Calculated properties

compound	system	functional	length of the shortest bond between central In and ligand Br [Å]	longest In–Br distance from the central atom to a ligand [Å]	distance between In and S [Å]	minimum Br-In-Br angle [°]	∠(Br–In–Br)_max [°]	smallest Br–In–S bond angle [°]
gaseous InBr3(SMe2)⁻	doublet, anion of: tribromo(dimethyl sulfide)indium	ωB97X-D3(BJ)	2.657	2.669	2.757	115	125	81